First-principles data

At the r2SCAN meta-GGA level, Li on Ga's site next to a vacancy of O in beta-Ga2O3 in C2/m (charge -2, on the O site with 3 Ga at 1.84 to 1.94 Å and the Ga site with 6 O at 1.94 to 2.07 Å) (remark: such values missed their lab check, which had only other elements) shows a mean initial-state Ga 2p binding energy shift of 2 atoms at 2.4 Å from the defect centre, relative to the pristine crystal of -0.56 eV, a mean initial-state Ga 2p binding energy shift of 2 atoms at 3.1 Å from the defect centre, relative to the pristine crystal of -0.93 eV, an initial-state Ga 2p core-level shift ΔE_B with respect to the perfect crystal for the atom at 3.2 Å from the defect centre of -0.84 eV and an initial-state Ga 2p core-level shift ΔE_B with respect to the perfect crystal for the atom at 3.7 Å from the defect centre of -0.83 eV.
According to r2SCAN meta-GGA, Si on As's site next to Te on As's site in zinc-blende GaAs in F-43m (charge 0) (remark: such values missed their lab check, which had only other elements; one k-point can split like atoms by about 0.3 eV) has an initial-state Ga 2p core-level shift ΔE_B with respect to the perfect crystal for the atom at 1.5 Å from the defect centre of -0.25 eV, a mean initial-state Ga 2p binding energy shift of 2 atoms at 3.1 Å from the defect centre, relative to the pristine crystal of -0.46 eV, a mean initial-state Ga 2p binding energy shift of 2 atoms at 3.3 Å from the defect centre, relative to the pristine crystal of 0.25 eV, an initial-state Ga 2p core-level shift ΔE_B with respect to the perfect crystal for the atom at 4.2 Å from the defect centre of -0.51 eV and an initial-state Ga 2p core-level shift ΔE_B with respect to the perfect crystal for the atom at 4.5 Å from the defect centre of 0.27 eV.
At the r2SCAN meta-GGA level, the (O_P + Si_Ga) complex in zinc-blende GaP in F-43m (net charge 0 e) (remark: such values missed their lab check, which had only other elements; one k-point can split like atoms by about 0.3 eV) shows an initial-state Ga 2p core-level shift ΔE_B with respect to the perfect crystal for the atom at 4.0 Å from the defect centre of 0.13 eV, an initial-state P 2p core-level shift ΔE_B with respect to the perfect crystal for the atom at 4.4 Å from the defect centre of 0.12 eV, an initial-state Ga 2p core-level shift ΔE_B with respect to the perfect crystal for the atom at 5.1 Å from the defect centre of 0.29 eV and an initial-state Ga 2p core-level shift ΔE_B with respect to the perfect crystal for the atom at 5.7 Å from the defect centre of -0.23 eV.